According to r2SCAN+rVV10, Co on S's site in free-standing monolayer 2H-MoS2 (remark: not checked against measurements) has a formation energy when neutral (from hcp Co and α-S) of 4.10 eV.